First-principles data

Mg3Rh4Bi [R-3m] was studied in r2SCAN meta-GGA, where its DOS at the Fermi level equals 0.23 per eV per atom.
tetragonal Ti2TaNi9 [P4/mmm] was studied in r2SCAN meta-GGA, where its DOS at the Fermi level equals 0.84 per eV per atom.
monoclinic K3Ce2PaSe6 [C2/m] was studied in r2SCAN+rVV10, where its DOS at the Fermi level equals 0.52 per eV per atom.
Within r2SCAN meta-GGA, tetragonal In8Sb [I4/mmm] is found to have a DOS at the Fermi level of 0.46 per eV per atom.
monoclinic La4Ir2Cu [C2/m] was studied in r2SCAN meta-GGA, where its DOS at the Fermi level equals 0.76 per eV per atom.
cubic NbCd3 [Pm-3m] was studied in r2SCAN meta-GGA, where its DOS at the Fermi level equals 0.40 per eV per atom.
tetragonal SrPt2Ga2 [I4/mmm] was studied in r2SCAN meta-GGA, where its DOS at the Fermi level equals 0.47 per eV per atom.
Pt [P63/mmc] was studied in r2SCAN meta-GGA, where its DOS at the Fermi level equals 1.73 per eV per atom.